Computed values

r2SCAN+rVV10 run on SiMe3(OH) adsorbed on bare NiAl(110), molecular adsorption, coverage 1.08 nm⁻² finished: deformation energy of the adsorbate = 0.11 eV
r2SCAN on HSE06 geometries run on ferroelectric orthorhombic HfO2, Y–F complex (Y_Hf–F_O), charge +1, spin 1/2, on the O site with 3 Hf at a mean 2.10 Å, about C1 symmetry, nucleus: Hf with 7 O at 2.04 to 2.22 Å, 2.17 Å from the atom with the most spin (remark: the electron may be partly the host's own) finished: atomic spin population (Voronoi partitioning) = -0.016 electrons